Simulation summary

4H-SiC, antisite silicon on the carbon sublattice (Si_C), 4H polytype, charge +1, spin 1/2, on the quasi-cubic site of C, about C1 symmetry, nucleus: Si with 4 C at 1.88 to 1.91 Å, 4.8 Å from the atom with the most spin by DD-PBE0 on HSE06 geometries (remark: rough, as it's sensitive to the k-mesh; the isotropic part lacks core polarization) -> isotropic ²⁹Si hyperfine coupling a 8.55 MHz, axial ²⁹Si hyperfine coupling b (A∥ = a + 2b) -4.05 MHz
gaseous MoO2I2, name: diiododioxomolybdenum by ωB97M-V//ωB97X-D3(BJ) (remark: not checked against measurements; probably a little low, as the bonds to iodine come out too short) -> vertical electron affinity 2.55 eV